DFT results

crystal & space group & system & method & remark & electron work function [eV] \\
\hline
AlCuIrZr(110) slab & #216 & 4.4 Å thick layer & DFT-HSE06 & - & 3.77 \\
V2Ga2O7(110) slab & #12 & 4.9 Å thick layer & DFT-PBEsol & - & 4.50 \\
MoTaSi(100) slab & #62 & 6.8 Å thick layer & DFT-PBEsol & - & 3.81 \\
Ag2Au2Sr(100) slab & #139 & 4.1 Å thick layer & optB88-vdW & - & 4.01 \\
MgYNi2Ga2 & P-3m1 & (10-10) surface, 3.6 Å film & DFT-r2SCAN & - & 4.37 \\
Zn4Cu4Ca & - & slab cut parallel to the (101) plane, slab thickness of about 11 Å, indexed in the ordered cell, Cu atoms nearest the surface replaced with Mn & DFT-PBEsol & - & 3.98 \\
VScB4(11-20) slab & #191 & 9.1 Å thick layer & HSE12 & - & 4.64 \\
MnCoCaGe2(100) slab & #119 & 5.9 Å thick layer & HSEsol & doubtful & 3.74 \\
WTaS3Se & - & two-dimensional crystal & DFT-r2SCAN & doubtful & 5.68 \\
InAuMgCa(110) slab & #12 & 4.1 Å thick layer & DFT-r2SCAN & - & 2.98 \\
PdRh3(110) slab & #123 & 5.7 Å thick layer & HISS & - & 4.94 \\
Ni6Y2B & - & slab cut parallel to the (111) plane, slab thickness of about 9 Å, indexed in the ordered cell, Y atoms nearest the surface replaced with Er & DFT-PBEsol & - & 3.60 \\
Nb7Fe6 & R-3m & (10-11) surface, 12.6 Å film & r2SCAN+rVV10 & - & 4.10 \\
ZrIrP & P-62m & (10-10) surface, 22.1 Å film & DFT-PBEsol & - & 3.51 \\
ordered Hf0.5Zr0.5N(11-20) slab & #187 & 7.9 Å thick layer & optB88-vdW & - & 3.97 \\
ordered Hf0.25Zr0.5Ti0.25N(11-20) slab & #187 & 6.2 Å thick layer & r2SCAN+SOC & - & 3.77 \\